DFT results

| crystal | case | method | remark | result |
|---|---|---|---|---|
| zinc-blende AlAs | aluminum-site vanadium, 1×10^20 uncharged defects per cm³, each with 2 unpaired electrons | PBEsol (partly with r2SCAN force constants) + T-matrix and Boltzmann transport | the same calculation in r2SCAN missed its lab check; leaves out scattering by the defect's spin or reorientation | loss of lattice thermal conductivity (LTC) at room temperature 37 %; defect contribution to the thermal resistivity at room temperature 8.1 m K/kW |
| wurtzite ZnO with Li on 4.17% of the cation sites and Y on 4.17% of the cation sites | stress-free, one quasi-random Zn44Li2Y2O48 cell, single domain | DFT-HSE06 | the same calculation in r2SCAN+rVV10 missed its lab check | piezo coefficient d33 14.5 pm/V; piezo coefficient d31 -6.6 pm/V; piezo coefficient d15 -10.5 pm/V; effective piezoelectric coefficient d33,f of a clamped film along c 7.37 pm/V |
| a-In–Ga–Zn–O with cation ratio In:Ga:Zn = 3:1:2 | O atom (bonded to 2 In and 1 Ga; 3.20 Å from the defect) at an O vacancy (charge +2; the missing O was bonded to 3 In and 1 Zn; nearest metals In at 2.4 Å, In at 2.5 Å, In at 2.6 Å, Zn at 2.8 Å and In at 3.5 Å) | HSE06 on r2SCAN geometries | such values missed their lab check; a learned potential made the glass | oxygen-17 quadrupolar coupling C_Q 5.50 MHz |
| ferroelectric orthorhombic ZrO2 | Sc_Zr | DD-RSH-CAM | less sure for a partly filled d or f shell; this method missed its lab check | ε(+/−) − Ev 1.77 eV; Ec − ε(+/−) 4.70 eV |
| ZrO2/SiO2 on a (001)-oriented silicon substrate | O atom (bonded to 1 Si at 1.64 Å and 1 Zr at 1.96 Å with an angle of 128°; 2.0 Å into the amorphous SiO2 from the SiO2/ZrO2 interface nearest the channel's upper face) in a stack | PBEsol ΔSCF on HSE06 geometries | atoms' shifts narrowly missed their lab check; one small model of the interface; a final state kept from drawing electrons into an empty level | shift in oxygen 1s binding energy from the average for atoms inside the amorphous SiO2 layer atop the channel -0.79 eV; initial-state term of the O 1s XPS chemical shift, measured from the mean peak position within the amorphous SiO2 layer on the upper channel surface -0.17 eV; final-state term of ΔBE(O 1s) vs. avg. BE inside a-SiO2 on the channel's top side -0.62 eV |
| shorted BaTiO3-based FeCAP (P4mm phase, (001) orientation) with Au(001) electrodes | 16-cation-layer film, bottom/top termination TiO2/BaO, fcc-Au strained to the film lattice, abrupt monodomain model, upward polarization obtained by spontaneous switching of the downward state | PBEsol on r2SCAN+rVV10 geometries | not checked against measurements; sensitive to the k-mesh; a band edge is near the Fermi level in r2SCAN+rVV10, so carriers may spill into the film | electric field in the film perpendicular to the interfaces (positive in the polarisation direction) 0.6 MV/cm |
| alpha-Al2O3 | C_i, spin magnetic moments of 1 and 0 μB in charge states +1 and 0, respectively, metastable in charge state 0 | DD-r2SCAN | one charge is never the lowest (negative U); such values missed their lab check | Eem for electron capture at q = +1 (vertical, if radiative) 1.50 eV; vertical excitation energy from the defect level to the CBM, initial charge state 0 7.10 eV; vertical luminescence energy for valence-band hole capture, initial defect charge 0 3.05 eV; vertical photoionisation energy for hole release from charge state +1 8.65 eV |
| Ir on W's site in free-standing monolayer 2H-WSe2 | - | dielectric-dependent range-separated hybrid r2SCAN | such values missed their lab check | ε(2+/+) − Ev -0.01 eV; Ec − ε(2+/+) 2.59 eV; defect level ε(+2/+1) with respect to the vacuum level -5.78 eV; ε(+/0) − Ev 1.03 eV; Ec − ε(+/0) 1.54 eV; defect level ε(+1/0) with respect to the vacuum level -4.73 eV |